Computed values

| Compound | Symmetry | Case | Method | Remark | Result |
|---|---|---|---|---|---|
| Cu | Fm-3m | substitutional Mn-Ti pair (both on Cu sites), 108-site cell, d_pair = 3.56 Å, site-to-site distance 3.57 Å, 4 host neighbors in common | PBEsol on rescaled r²SCAN geometries | the same calculation in r2SCAN missed its lab check on indium's pairs in Cu and Ag | binding energy (positive if they attract) 0.034 eV |
| Ru | P6₃/mmc | interstitial C paired with interstitial H, supercell size: 96 sites | r²SCAN | not checked against measurements | binding energy (of the most stable configuration found, positive if they attract) 0.013 eV |
| Mo | Im-3m | W_Mo-O_i pair, supercell size: 108 sites | RPBE on rescaled r²SCAN geometries | not checked against measurements | binding energy (of the most stable configuration found, positive if they attract) 0.008 eV |